1. Hf2AsSe2 in R-3m: r²SCAN+rVV10 DOS at the Fermi level (SOC included) 0.28 per eV per atom
2. Ca2Au in Pnma: r2SCAN DOS at the Fermi level (SOC included) 0.65 per eV per atom
3. IrIn5 in I4/mcm: r2SCAN DOS at the Fermi level (SOC included) 0.38 per eV per atom
4. Na2MgUTe4 in P2/m: r²SCAN+rVV10 DOS at the Fermi level (SOC included) 0.30 per eV per atom
5. V7W2Mo2 in C2/m: r2SCAN DOS at the Fermi level (SOC included) 0.99 per eV per atom
6. Pa2AmO6 in P-3m1: r2SCAN DOS at the Fermi level (SOC included) 0.82 per eV per atom
7. YbZn11 in I41/amd: r2SCAN DOS at the Fermi level (SOC included) 0.34 per eV per atom
8. ScHfRh2 in P4/mmm: r2SCAN DOS at the Fermi level (SOC included) 0.74 per eV per atom, cohesive energy with SOC 6.13 eV per atom
9. Pd4Pt5In4 in I4/m: r2SCAN DOS at the Fermi level (SOC included) 0.39 per eV per atom
10. SrAu2Ga3 in C2/m: r2SCAN DOS at the Fermi level (SOC included) 0.39 per eV per atom
11. HfCu4Al8 in I4/mmm: r2SCAN DOS at the Fermi level (SOC included) 0.27 per eV per atom, cohesive energy with SOC 4.12 eV per atom
12. HfPd9Cu2 in P4/mmm: r2SCAN DOS at the Fermi level (SOC included) 0.78 per eV per atom
13. Cu4ScTe4 in I-42m: r2SCAN DOS at the Fermi level (SOC included) 0.46 per eV per atom
14. Sc4PtCu2Al in R-3m: r2SCAN DOS at the Fermi level (SOC included) 0.70 per eV per atom, cohesive energy with SOC 4.69 eV per atom
15. La2PtAs2 in P6_3/mmc: r²SCAN+rVV10 DOS at the Fermi level (SOC included) 0.12 per eV per atom
16. LaScMgPt2 in I-4m2: r2SCAN DOS at the Fermi level (SOC included) 0.68 per eV per atom, cohesive energy with SOC 5.01 eV per atom